{"formula": "Ca1 I1 N1 Sr1", "sg": "#186", "xc": "GGA-PBEsol", "n_avg (long-wavelength limit, mean over directions)": 2.413, "ne − no": 0.005}
{"formula": "Cl2 Mg2 S1", "sg": "#164", "xc": "rev-vdW-DF2", "elastic stiffness constant C33 [GPa]": 37.77, "elastic stiffness constant C44 [GPa]": 8.40, "Poisson's ratio (Voigt–Reuss–Hill average)": 0.258}
{"formula": "Ba2RuZnO6", "sg": "Fm-3m", "case": "+2% uniaxial strain along [111], other dimensions held", "xc": "r²SCAN", "remark": "not the ground state", "electronic density of states near the Fermi level (within about 0.2 eV) [states/eV per atom]": 0.507, "DOS spin polarization near EF [%]": 100, "largest atomic spin magnetic moment [Bohr magnetons]": 1.199, "ΔE vs. the undeformed cell [meV per atom]": 3.959, "uniaxial stress (+ tensile, − compressive) [GPa]": 4.715}
{"formula": "Co1 Si2 Y1", "sg": "#63", "case": "with the lattice vectors of LaCoSi₂", "xc": "AM05+SOC", "electronic density of states near the Fermi level (within about 0.2 eV) [states/eV per atom]": 0.530, "largest atomic spin magnetic moment [Bohr magnetons]": 0.452, "maximum absolute m_orb over all atomic sites [Bohr magnetons]": 0.023}
{"formula": "La1 N2 Zr1", "sg": "#166", "case": "with the lattice vectors of YZrN₂", "xc": "r2SCAN+D3(BJ)+SOC", "theoretical Eg [eV]": 0.00}
{"formula": "Br3 Hg1", "sg": "#5", "xc": "MS-PBEl", "remark": "doubtful: it relaxed to a cell whose proportions differ from the given one's by over 8%", "average volume per atom [Å^3/atom]": 47.6}
{"formula": "In3 N6 Sc2 Y1", "sg": "#164", "xc": "RS-DDH", "theoretical Eg^dir [eV]": 1.982}
{"formula": "V1 Zr1", "sg": "#129", "xc": "HSE", "average volume per atom [Å^3/atom]": 18.2}
{"formula": "SnCSi", "sg": "Imm2", "case": "+2.4% biaxial strain in the (001) plane, other dimensions held", "xc": "GGA-PBEsol", "frequency of the lowest Γ-point optical mode (negative values denote imaginary frequencies) [cm-1]": 87.15}
{"formula": "C1 Hf1 N1 Ta1", "sg": "#51", "xc": "r²SCAN", "average volume per atom [Å^3/atom]": 11.4}
{"formula": "SiO₂ (silicon(IV) oxide)", "sg": "#72", "case": "uniaxially strained by -3.6% along [100], zero transverse strain", "xc": "r²SCAN", "mean NN distance [Å]": 1.608, "minimum distance from O to its nearest neighbors [Å]": 1.605, "longest O–X distance (X = first-shell neighbor) [Å]": 1.625}
{"formula": "Co2 Ga3 Mn1", "sg": "#123", "xc": "HSE", "remark": "doubtful", "average volume per atom [Å^3/atom]": 13.3}